formula & symmetry & case & functional & remark & result \\
\hline
bare Al(111) & - & ordered monolayer of the alcohol C12H26O (R-OH → RO* + ½ H2, R = dodecyl), 4.15 molecules per nm², 2 per cell & r2SCAN+rVV10 on rev-vdW-DF2 geometries & not checked against measurements; a thicker slab binds a little more weakly & reaction energy per molecule (from the uncoated surface and the gas, negative if favourable) -2.01 eV \\
ZrSiO4 & I41/amd & F on O's site, charge 0, spin 1/2, about Cs symmetry, nucleus: Zr with 7 O at 2.12 to 2.34 Å, with the most spin & HSE06 hybrid DFT & hardly checked against measurements for such a metal; this charge is never the stable one; the orbital term is left out, and may be large; the isotropic part lacks core polarization & axial ⁹¹Zr hyperfine coupling b (A∥ = a + 2b) 23.1 MHz \\
α-cristobalite SiO2(101) with 4.9 single silanols per nm² & - & reaction O-GaMe2* + O3 → O-GaMe(OOOMe)* (oxidant's insertion; following O-H* + GaMe3 → O-GaMe2* + CH4; the grafted Ga is bonded to one O and one OH of the surface), 1.63 nm² cell & r2SCAN+rVV10 & the saddle covers only a later part of the step; the saddle may be that of another motion & Bader charge of the reacting Ga atom at the transition state 1.72 e; Bader charge of the reacting C atom at the transition state -0.10 e \\
the reaction Al(N(CH3)2)Cl* → AlCl* + N(CH3)2* on Al/Cu-terminated η2-CuAl(001) (axes b < c < a) & - & - & rev-vdW-DF2 & this method puts whole depositions too far uphill & reaction energy (each species adsorbed separately) 0.59 eV \\
diamond-cubic Ge & - & substitutional Co (CoGe), charge 0, 1 unpaired e⁻, defect conc. 1E20/cm³ & PBEsol (partly with r2SCAN force constants) + T-matrix and Boltzmann transport & the same calculation in r2SCAN missed its lab check; leaves out scattering by the defect's spin or reorientation; from a small supercell, whose images affect the defect strongly; the host's gap nearly or wholly closes in this functional; sensitive to a small gap between the defect's levels & mean phonon-defect scattering rate from the force-constant change alone (0.5 THz) 0.18 ns⁻¹; mean phonon-defect scattering rate from the force-constant change alone (1 THz) 3.9 ns⁻¹; mean phonon-defect scattering rate from the force-constant change alone (1.5 THz) 60 ns⁻¹; mean phonon-defect scattering rate from the force-constant change alone (2 THz) 68 ns⁻¹; mean phonon-defect scattering rate from the force-constant change alone (3 THz) 71 ns⁻¹; mean phonon-defect scattering rate from the force-constant change alone (4 THz) 8.3 ns⁻¹ \\
NTi & Fm-3m & Ni on Ti's site at the coherent twin boundary through the cations on (111) & r2SCAN meta-GGA & not checked against measurements & segregation energy (on the site nearest the fault plane, negative if bound) 0.141 eV; segregation energy (on the lowest site near the fault, negative if bound) -0.019 eV; change in the fault energy per 1% of sites (estimated for a dilute random solution) 1.3 mJ/m² \\
isolated Ir adatom at an Sn-alloyed B-type step edge on Ir(111) (Sn in alternate edge sites) & - & - & transition-state theory on PBEsol with r2SCAN+rVV10's prefactor & the same calculation in r2SCAN+rVV10 missed its lab check on barriers; the adatom is metastable, as it's lower once it enters or rearranges the surface; the added element's arrangement is assumed; the prefactor is assumed, and may be tenfold off & rate per path of descending the step by exchange (25 °C) 360000 s⁻¹; rate per path of descending the step by exchange (100 °C) 8.4e+06 s⁻¹; rate per path of descending the step by exchange (250 °C) 3e+08 s⁻¹; rate per path of descending the step by exchange (400 °C) 2.2e+09 s⁻¹ \\
bixbyite O$_{3}$Y$_{2}$ & - & Bi incorporated on the Y sublattice (BiY), Y site with 6 O ligands, mean bond length 2.28 Å, net spin moment 1 μB when the charge is -3 and 0 μB when it is -4 & HSE06 hybrid DFT & one charge is never the lowest (negative U); it has rearranged away from the named sites; the same atoms are lower as another defect; such barriers missed their lab check, and real ones can be far lower & classical capture barrier from the configuration-coordinate curves (electron capture at charge -3) 0.09 eV; Marcus capture barrier (electron capture at charge -3) 0.08 eV \\
uncovered (111) face of copper & - & surface Cu atom (bonded to 9 Cu, and to Mo of the adsorbate; 0.1 Å below the adsorbate-free surface's top heavy atom; Cu-Cu 2.42 to 2.58 Å, Cu-adsorbate Mo 2.39 Å) beside the adsorbed product of the step MoO2Cl2 → MoOCl2* + O*, areal coverage of 1.14 per square nanometer & r2SCAN ΔSCF on r2SCAN+rVV10 geometries & its lab check passed, but had no case like this; not fully relaxed in its magnetic state; the product may have lower forms & core-level Cu 2p3/2 binding energy (from the Fermi level, calibrated to one measured line) 932.98 eV; core-level Cu 2p3/2 binding-energy shift (relative to the substrate's own line) 0.18 eV; initial-state part of the Cu 2p3/2 shift (relative to the substrate's own line) 0.52 eV; final-state (screening) part of the Cu 2p3/2 shift (relative to the substrate's own line) -0.34 eV \\
alpha-Al$_{2}$O$_{3}$ & - & Mn incorporated on the Al sublattice (MnAl), total magnetic moment 4 μB for q = 0 and 5 μB for q = -1 & DD-r2SCAN & such values missed their lab check & emission width at 0 K (electron capture at charge 0) 0.82 eV; emission width at 0 K (hole capture at charge -1) 0.76 eV \\
bare, unpassivated (111) Cu$_{2}$O & - & O atom (in C13H17HfO; bonded to C and Hf) of reacted Hf(MeCp)2Me(OMe) (split into C13H17HfO (on O) and CH3 (on Cu)), areal coverage of 0.81 per square nanometer & PBEsol ΔSCF on r2SCAN+rVV10 geometries & its lab check passed, but had no case like this; another termination may be more stable; the surface is metastable, as it has a lower form; includes a rearrangement of the slab; other products may be lower; less sure, as electrons probably drifted into a level that the hole pulls down & core-level O 1s binding energy (from the vacuum level of the adsorbate-free surface, calibrated to one measured line) 536.48 eV; core-level O 1s binding-energy shift (relative to the substrate's own line) 0.47 eV \\
uncovered (110) face of molybdenum & - & band of the symmetric Mo-C stretch of CH2 bonded to C and three Mo (mixed with the skeletal bend at Mo bonded to C and 10 Mo; one mode per cell) at the reacting site after the step Et* → CH2=CH2* + H* (earlier: Et is adsorbed alone), in-plane cell area of 1.1 nm² & r2SCAN+rVV10 & such values missed their lab check in r2SCAN+rVV10; the product may have lower forms & harmonic wavenumber 395 cm-1; harmonic wavenumber with D in place of H 373 cm-1 \\
C & Fd-3m & O on C's site next to O on C's site, charge -1, spin 1/2, about Cs symmetry, nucleus: C with 4 C at 1.49 to 1.55 Å, 1.49 Å from the atom with the most spin & PBEsol on HSE06 geometries & - & isotropic ¹³C hyperfine coupling a -11.9 MHz; axial ¹³C hyperfine coupling b (A∥ = a + 2b) 0.88 MHz; net spin on the atom (in its Voronoi cell) 0.002 electrons \\
wurtzite AlN & - & Hf incorporated on the Al sublattice adjacent to Zr incorporated on the Al sublattice (HfAl–ZrAl), charge -1, spin 1/2, about Cs symmetry, nucleus: Zr with 5 N at 2.11 to 2.67 Å, part of the defect and with the most spin & PBEsol on HSE06 geometries & - & net spin on the atom (in its Voronoi cell) 0.307 electrons \\
amorphous In-Zn-O with In:Zn = 1:5 & - & O atom (bonded to 1 In and 3 Zn; 3.60 Å from the defect) at interstitial H (charge +1; as a hydroxyl; nearest metals Zn at 2.2 Å, Zn at 2.4 Å, Zn at 2.4 Å, Zn at 2.7 Å and In at 2.7 Å) & HSE06 on r2SCAN geometries & such values missed their lab check; a learned potential made the glass; includes a lasting rearrangement of the glass; the sign means little, as η is near 1 & quadrupole coupling C_Q of ¹⁷O 2.47 MHz \\
Pca2₁ Hf$_{0.25}$Zr$_{0.75}$O$_{2}$ with 3.12% Ca on cation sites, compensated by vacancies on 1.56% of O sites & - & stress-free, one Zr$_{24}$Hf$_{7}$CaO$_{63}$ SQS, homogeneous ferroelectric reversal, oxygen shifting across the cation planes via the Pbcm phase & r2SCAN+rVV10 & not checked against measurements & switching barrier 138.6 meV per formula unit; energy of the reversed state relative to the start, with the dopants left in place 0.2 meV per formula unit; spontaneous polarization (half the charge switched along c) 65.7 μC/cm² \\